Calculated properties

When Ba2CdTe3 in No. 62 is calculated with r2SCAN, the ρ is 5.56 g/cm3, the E_hull (compound itself excluded from the hull) is 9 meV atom⁻¹ and the E_coh is 3.59 eV/atom.

When trilayer Ruddlesden–Popper Pr4Ni3O10 in No. 139 is calculated with r2SCAN, the ΔH_f is -2.60 eV/atom.

We ran r2SCAN+rVV10 on Mn2Rh3TiTe3 in No. 44 and found that its computed E_gap is 0.00 eV.

We ran r2SCAN+rVV10 on RbBaMg3As3 in No. 129 and found that its magnetic moment is 0.00 μB/atom.

When K2TiO3 in Cmcm is calculated with r2SCAN, the computed min. direct gap is 3.98 eV.

We ran r2SCAN on NiPO4 in C2/c and found that its V/N is 9.9 Å³/atom.

When Y2Rh3Sn5 in No. 36 is calculated with PBE, the ρ is 8.37 g/cm3, the E_hull (compound itself excluded from the hull) is -19 meV atom⁻¹, the E_coh is 4.85 eV/atom and the electronic DOS g(E_F) is 0.45 per eV per atom.

We ran PBE linear response on Co5H in I4/m (transition: Curie) and found that its Weiss temperature from linear-response exchange parameters is 1716 K and its spin-wave bandwidth (linear response) is 962 meV.

We ran PBE on LiBaGaF6 in F-43m and found that its computed min. direct gap is 6.32 eV.

When NiF3 in No. 148 is calculated with r2SCAN, the E_hull (compound itself excluded from the hull) is -109 meV atom⁻¹.

We ran HSE06 on TiO2(H) and found that its computed E_gap is 4.24 eV. In experiments on TiO2 (phase not stated), the band gap is 3.2 eV (bulk).

We ran r2SCAN+rVV10 on K3PaSe4 in No. 63 and found that its ρ is 4.37 g/cm3, its E_hull (compound itself excluded from the hull) is 131 meV atom⁻¹ and its E_coh is 4.04 eV/atom.

We ran r2SCAN on La2GeAs in No. 63 and found that its ρ is 6.13 g/cm3, its E_hull (compound itself excluded from the hull) is 19 meV atom⁻¹, its E_coh is 5.02 eV/atom and its electronic DOS g(E_F) is 0.42 per eV per atom.

When NiO(OH) in No. 164 is calculated with r2SCAN+U, the magnetic moment is 0.25 μB/atom.

We ran r2SCAN on Sr3La2Mn2O9 in No. 107 and found that its V/N is 14.1 Å³/atom.

When RbSr2InBr6 in No. 11 is calculated with HSE06, the computed E_gap is 4.37 eV.

We ran r2SCAN+rVV10 on Ba2ZnP2 in No. 72 and found that its V/N is 28.2 Å³/atom.

We ran r2SCAN on Na2Pd3Se4 in Fmmm and found that its magnetic moment is 0.00 μB/atom.

We ran HSE06 on HgSi2O4Cl2 in P21/m and found that its computed min. direct gap is 4.61 eV.

We ran r2SCAN+rVV10 on Mg2PtSi in No. 194 and found that its ΔH_f is -0.65 eV/atom.

We ran PBE on Nb5Rh3 in No. 115 and found that its V/N is 16.6 Å³/atom.

We ran r2SCAN+U+rVV10 fit to orders on CdCl2-type CoCl2 in No. 166 (transition: Néel) and found that its Curie-Weiss temperature from energy mapping is 28 K, its width of the magnon spectrum from mapping the energies of magnetic orders onto a spin model is 10 meV and its magnon velocity from energy mapping is 0.5 km/s. Experiment gives it a Curie-Weiss temperature of 38.1 K (CdCl2 type, magnetic susceptibility).

We ran r2SCAN+U on MnReO4 in P-1 and found that its V/N is 11.3 Å³/atom.

When OsBeSi in No. 43 is calculated with r2SCAN, the V/N is 11.3 Å³/atom.

We ran r2SCAN+rVV10 on ordered CsNiI1.5Br1.5 in No. 194 and found that its magnetic moment is 0.00 μB/atom.

When Co3Mn3W2O12 in No. 1 is calculated with r2SCAN+U, the computed E_gap is 2.01 eV.

We ran r2SCAN on Zr2NbN2 in No. 129 and found that its V/N is 13.5 Å³/atom.

We ran r2SCAN on ScH3 in No. 194 and found that its ΔH_f is -0.60 eV/atom.

When MgB2C2 in No. 164 is calculated with r2SCANh, the V/N is 9.0 Å³/atom.

We ran r2SCAN on Li4ZnBeO4 in No. 5 and found that its magnetic moment is 0.00 μB/atom.

We ran r2SCAN+rVV10 on AgBI4 in No. 23 and found that its magnetic moment is 0.00 μB/atom.

We ran r2SCAN on Ag3IrO4 in No. 2 and found that its magnetic moment is 0.00 μB/atom.